According to DFT-r2SCAN, Sn4As3Se (I4/mmm) has an E_form of -0.12 eV per atom.

According to DFT-r2SCAN, Sr3In(BO3)3 (R-3) has an E_form of -2.86 eV per atom.

At the DFT-r2SCAN level, Mn2Co3Si2 (Immm) shows an E_form of -0.26 eV per atom.

At the DFT-PBEsol level, Ta3AsSe2 (P-62m) shows an E_form of -0.49 eV per atom.